Task: estimate the PBEsol on rescaled r²SCAN geometries (VASP) result for N substituting for As at the (111) coherent twin boundary in GaAs (space group F-43m, #216) (rotation twin boundary, defect charge 0, with respect to the same defect in the bulk) (remark: not checked against measurements).
Answer: relative energy of the site with local hexagonal stacking 1.2 Å from the fault midplane on the cation-face side 0.004 eV, E_site (cubic stacking, 2.1 Å from the fault midplane toward the anion face) 0.009 eV and site energy at 4.5 Å from the fault center toward the cation face (cubic stacking) 0.004 eV

Q: What does r²SCAN (VASP) give for an interstitial helium atom at a (0001) single Shockley fault (1SSF) with (3,1) stacking in SiC (space group P6_3mc, #186) (charge state 0 in 4H, measured from its energetically preferred site in the bulk crystal, Zhdanov numbers listed towards the Si-terminated face) (remark: not checked against measurements)?
A: The defect site energy at a distance of 0.3 Å from the central plane of the fault in the cation-face direction (coordination: 4 C) is 1.093 eV, the site energy at 0.3 Å from the fault center toward the anion face, next to 4 Si is 0.581 eV, the defect site energy at a distance of 2.4 Å from the central plane of the fault in the cation-face direction (coordination: 3 Si, 3 C) is -0.009 eV and the site energy at 12.9 Å from the fault center toward the anion face, next to 4 Si is 0.595 eV.

Q: What does HSE06 on r²SCAN geometries (VASP) give for thallium replacing germanium at the intrinsic stacking fault on the (111) plane in Ge (space group Fd-3m, #227) (net charge -1, measured from its energy on the bulk site) (remark: not checked against measurements)?
A: The E_site at d = 0.4 Å from the fault center (hexagonal layer) is -0.034 eV and the E_site at d = 2.9 Å from the fault center (hexagonal layer) is -0.032 eV.